First-principles data

When Sr3B2S6 (C2/c) is calculated with r2SCAN meta-GGA, the Fröhlich α (electrons) is 3.44, the e⁻ polaron binding energy is 106 meV and the electron polaron effective mass is 3.6 m0. When ordered BeGeAs1.5P0.5 (C2) is calculated with r2SCAN meta-GGA, the Fröhlich α (electrons) is 0.098, the e⁻ polaron binding energy is 3.9 meV, the electron polaron effective mass is 0.37 m0 and the h⁺ polaron eff. mass is 0.33 m0. When BaNiN3 (C2/m) is calculated with r2SCAN meta-GGA, the Fröhlich α (electrons) is 2.91 and the e⁻ polaron binding energy is 97 meV. When Ca5Ta4O15 (P-3c1) is calculated with r2SCAN meta-GGA, the Fröhlich α (electrons) is 3.43, the e⁻ polaron binding energy is 256 meV and the electron polaron effective mass is 3.9 m0. When zirconium diselenide (P6_3mc) is calculated with r2SCAN+rVV10 and r2SCAN, the Fröhlich α (electrons) is 1.67, the e⁻ polaron binding energy is 45 meV and the electron polaron effective mass is 1.1 m0. We ran r2SCAN+rVV10 and r2SCAN on ordered Mg0.8Cd0.2Se (P3m1) and found that its Fröhlich α (electrons) is 0.795, its e⁻ polaron binding energy is 30 meV and its electron polaron effective mass is 0.31 m0. When YWN3 (R3c) is calculated with r2SCAN meta-GGA, the Fröhlich α (electrons) is 0.975, the e⁻ polaron binding energy is 73 meV, the electron polaron effective mass is 0.87 m0 and the h⁺ polaron eff. mass is 1.9 m0. We ran r2SCAN meta-GGA on Sc2O2Te (I4/mmm) and found that its Fröhlich α (electrons) is 2.85 and its e⁻ polaron binding energy is 104 meV. When Y2Sc4S9 (P-3c1) is calculated with r2SCAN meta-GGA, the Fröhlich α (electrons) is 2.28, the e⁻ polaron binding energy is 106 meV, the electron polaron effective mass is 2.9 m0 and the h⁺ polaron eff. mass is 1.0 m0. We ran r2SCAN meta-GGA on Ba2PdHfO6 (Fm-3m) and found that its Fröhlich α (electrons) is 1.52 and its e⁻ polaron binding energy is 100 meV. When spinel zinc cobaltite is calculated with r2SCAN+U, the Fröhlich α (electrons) is 0.874, the e⁻ polaron binding energy is 60 meV and the electron polaron effective mass is 1.2 m0. When SmSI (R-3m) is calculated with r2SCAN+rVV10 and r2SCAN, the Fröhlich α (electrons) is 3.06, the e⁻ polaron binding energy is 78 meV and the electron polaron effective mass is 3.9 m0.